Relaxed structures from a DFT study of a free-standing (101) film of 8 cation layers cut from polar orthorhombic (Pca21) Hf0.5Zr0.5O2; polar axis c, Hf and Zr in alternate planes, with 3 H2O taken up on each face per 37 Å² cell

They can include metastable forms, forms that only their symmetry keeps from distorting, and reference structures, such as a clean host or a free molecule. Many lattices were held, and may come from another functional. Learned potentials proposed many of the starting structures, and made any amorphous part.

A film (12 H, 8 Hf, 38 O and 8 Zr atoms), relaxed in r2SCAN+rVV10:
66
Lattice="5.0387 0 0 0 7.3042 0 0 0 31.8" pbc="T T F"
H 1.273 4.294 7.024
H 2.257 7.151 7.219
H 0.318 6.202 7.673
O 0.796 4.642 7.78
O 0.122 7.188 7.762
H 4.135 7.269 7.848
O 2.689 7.258 8.072
H 4.248 2.375 8.482
H 3.098 5.688 8.706
O 4.905 2.265 9.181
O 3.107 5.004 9.405
Hf 1.225 0.525 9.538
O 2.351 2.266 9.572
Zr 1.201 4.049 9.738
O 0.5 5.988 10.231
O 2.774 0.108 11.028
Zr 3.669 2.14 11.164
O 0.421 1.149 11.321
O 2.478 3.931 11.446
Hf 3.761 5.605 11.402
O 4.99 3.823 11.562
Zr 1.384 0.255 13.01
O 2.779 1.961 13.003
O 4.744 6.447 12.984
O 2.396 5.639 13.134
Hf 1.414 3.665 13.28
O 0.34 1.999 13.822
O 0.342 4.572 14.764
O 2.349 0.207 14.857
O 2.713 3.667 14.922
Zr 3.726 5.73 14.87
Hf 3.731 1.804 15.085
O 4.773 0.075 15.625
O 4.735 2.686 16.636
O 2.693 5.599 16.632
Zr 1.359 3.826 16.703
O 2.38 1.802 16.802
Hf 1.376 7.236 16.91
O 0.289 5.484 17.438
O 0.337 0.764 18.473
Zr 3.725 1.939 18.516
O 2.382 3.742 18.483
O 2.707 7.189 18.601
Hf 3.738 5.353 18.781
O 4.789 3.586 19.291
Zr 1.355 0.025 20.333
O 2.652 1.819 20.251
O 2.281 5.341 20.422
O 4.693 6.187 20.36
Hf 1.391 3.449 20.594
O 0.275 1.707 21.15
O 2.845 3.44 22.143
O 2.435 7.296 22.084
O 0.382 4.416 22.185
Zr 3.546 5.447 22.245
Hf 3.711 1.607 22.397
H 0.386 3.786 22.961
O 4.726 7.106 23.062
H 0.648 7.066 23.154
O 4.996 2.461 23.848
H 1.437 1.983 24.156
O 3.078 5.249 24.187
O 2.378 1.609 24.278
H 2.254 0.709 24.6
H 4.516 2.839 24.594
H 3.564 5.832 24.776

A film (12 H, 8 Hf, 38 O and 8 Zr atoms), relaxed in r2SCAN+rVV10:
66
Lattice="5.0387 0 0 0 7.3042 0 0 0 31.6" pbc="T T F"
H 0.941 0.269 6.989
H 2.263 4.428 7.09
H 0.343 5.421 7.625
O 0.159 4.442 7.724
H 4.173 4.348 7.784
O 0.84 7.019 7.765
O 2.713 4.319 7.932
H 4.313 2.017 8.536
H 3.188 5.998 8.622
O 5.019 2.074 9.192
O 3.195 6.661 9.336
Zr 1.355 3.818 9.512
O 2.424 1.983 9.628
Hf 1.297 0.277 9.68
O 0.651 5.645 10.179
O 3.139 4.179 10.603
Zr 3.777 2.171 11.168
Hf 3.856 5.933 11.271
O 0.034 0.5 11.379
O 2.563 0.266 11.53
O 0.565 3.263 11.462
O 0.042 5.617 12.93
O 3.044 2.707 12.968
O 2.559 5.451 13.064
Zr 1.288 0.039 13.183
Hf 1.261 3.804 13.3
O 0.546 1.843 13.806
O 3.115 0.337 14.273
Zr 3.784 5.676 14.789
Hf 3.784 2.146 14.904
O 5.038 3.975 15.015
O 2.519 3.839 15.15
O 0.596 6.733 15.135
O 0.008 1.801 16.558
O 3.069 6.231 16.618
O 2.525 1.673 16.677
Zr 1.258 3.541 16.819
Hf 1.26 0.001 16.957
O 0.555 5.341 17.473
O 3.116 3.838 17.893
Zr 3.771 1.872 18.409
Hf 3.766 5.652 18.548
O 5.023 0.169 18.666
O 2.505 0.065 18.791
O 0.605 2.91 18.762
O 3.08 2.434 20.242
O 4.998 5.292 20.232
O 2.471 5.201 20.27
Zr 1.221 7.054 20.455
Hf 1.283 3.498 20.574
O 0.539 1.547 21.133
O 3.09 0.046 21.545
Zr 3.658 5.398 22.07
Hf 3.729 1.894 22.215
O 5.028 3.711 22.334
O 2.525 3.601 22.395
O 0.581 6.324 22.406
H 0.749 3.696 22.95
H 0.534 7.027 23.086
O 0.03 1.347 23.761
O 2.529 1.246 23.93
H 1.51 1.355 23.885
O 3.273 5.979 24.008
H 2.714 0.269 24.051
H 2.722 5.392 24.532
H 4.637 1.216 24.611

A film (12 H, 8 Hf, 38 O and 8 Zr atoms), relaxed in r2SCAN+rVV10:
66
Lattice="5.0387 0 0 0 7.3042 0 0 0 31.7" pbc="T T F"
H 1.251 4.281 6.981
H 2.24 7.138 7.182
H 0.301 6.193 7.634
O 0.781 4.634 7.74
O 0.104 7.18 7.724
H 4.118 7.26 7.809
O 2.672 7.248 8.033
H 4.233 2.366 8.443
H 3.083 5.679 8.667
O 4.89 2.257 9.141
O 3.093 4.995 9.366
Hf 1.209 0.517 9.499
O 2.335 2.257 9.532
Zr 1.187 4.041 9.698
O 0.485 5.979 10.192
O 2.758 0.099 10.991
Zr 3.653 2.132 11.124
O 0.406 1.14 11.282
O 2.463 3.924 11.406
Hf 3.747 5.596 11.364
O 4.975 3.814 11.524
O 4.732 6.438 12.944
Zr 1.372 0.248 12.972
O 2.767 1.956 12.964
O 2.384 5.628 13.098
Hf 1.402 3.656 13.241
O 0.328 1.989 13.783
O 0.328 4.56 14.723
O 2.341 0.204 14.817
Zr 3.715 5.722 14.832
O 2.7 3.655 14.888
Hf 3.724 1.796 15.048
O 4.767 0.065 15.585
O 4.729 2.674 16.6
O 2.678 5.601 16.587
Zr 1.354 3.818 16.664
O 2.373 1.786 16.773
Hf 1.363 7.228 16.874
O 0.273 5.468 17.39
O 0.315 0.739 18.437
O 2.388 3.753 18.431
Zr 3.714 1.933 18.482
O 2.689 7.164 18.587
Hf 3.744 5.341 18.741
O 4.8 3.563 19.257
O 2.628 1.856 20.194
Zr 1.342 0.016 20.299
O 4.724 6.124 20.317
O 2.3 5.296 20.43
Hf 1.37 3.437 20.582
O 0.263 1.677 21.111
O 2.516 0.012 21.951
O 2.812 3.395 22.212
O 0.32 4.333 22.198
Zr 3.512 5.434 22.219
Hf 3.748 1.582 22.397
H 0.353 3.707 22.973
O 4.743 7.013 22.993
H 0.599 6.864 23.321
O 0.036 2.336 23.867
O 2.631 5.592 24.051
H 1.558 1.635 24.177
O 2.494 1.297 24.302
H 2.126 4.836 24.363
H 2.447 0.331 24.451
H 4.643 2.455 24.719
